DFT results

r2SCAN with HSE06 band edges gives W on Nb's site in Ba2TmNbO6 [Fm-3m] (remark: further charges may be stable) a zero-phonon line for hole capture in charge state 0 of 3.57 eV, a Franck–Condon shift for hole capture at charge 0 of 0.90 eV, an average vibrational quantum for hole capture by a center of charge 0 of 83 meV, a lower limit of the Huang-Rhys parameter for hole capture at q = 0 of 10.8, a classical barrier for nonradiative hole capture in charge state 0 of 1.98 eV and a peak photon energy emitted if hole capture by the 0 charge state is radiative of 2.67 eV.

r²SCAN gives tetragonal SrRuO₄ [I4₁/amd] a square root of the c-axis mean-square displacement (MSD) of Sr at 298 K of 0.086 angstrom, a square root of the c-axis mean-square displacement (MSD) of Ru at 298 K of 0.082 angstrom and a square root of the c-axis mean-square displacement (MSD) of O at 298 K of 0.115 angstrom.